Simulation summary

NaPd3S4 (space group #223), (100) facet; r2SCAN; work function: 4.78 eV
ordered Ga0.875Al0.125Sb (space group #216); r²SCAN+rVV10; average volume per atom: 28.5 A^3/atom
Eu2H3I (space group #164); r²SCAN+rVV10 (remark: the magnetic order is undecided); maximum on-site magnetic moment: 6.66 μ_B; saturation magnetization: 1.51 T; energy of the lowest non-ferromagnetic order relative to the ferromagnetic state: 1 meV per magnetic atom
BaIn (space group #63); r²SCAN+rVV10; average volume per atom: 35.4 A^3/atom